Simulation summary

calcium metaniobate (C2/m) / HSE06 / calculated bandgap: 5.27 eV
LiSnP (R3m) / r2SCAN / crystal density: 3.69 g cm⁻³ / decomposition energy (negative if stable): 37 meV/atom / cohesion energy: 3.11 eV atom⁻¹